According to r2SCAN on HSE06 geometries, the Ga-vacancy pair (Ga(Zr)–Va(O)) in monoclinic zirconia in P21/c (charge +2, spin 1/2, on the O site with 3 Zr at a mean 2.09 Å, about C1 symmetry, nucleus: Zr with 7 O at 2.03 to 2.68 Å, 2.68 Å from the atom with the most spin) (remark: the isotropic part is numerically unsure by about 3 MHz; the isotropic part lacks core polarization; in a test radical the isotropic part was over 25% off the all-electron value) has a ⁹¹Zr isotropic hyperfine coupling constant of 2.98 MHz. According to r2SCAN on HSE06 geometries, the La-Sc pair (La(Hf)–Sc(Hf)) in ordered Hf0.5Zr0.5O2 in Pc (polar orthorhombic phase, Hf and Zr in alternate (001) planes, charge -1, spin 1/2, about C1 symmetry, nucleus: Zr with 7 O at 2.02 to 2.29 Å, 2.09 Å from the atom with the most spin) (remark: this charge is never the stable one; the isotropic part is numerically unsure by about 3 MHz; the isotropic part lacks core polarization; in a test radical the isotropic part was over 25% off the all-electron value) has a ⁹¹Zr isotropic hyperfine coupling constant of 12.7 MHz.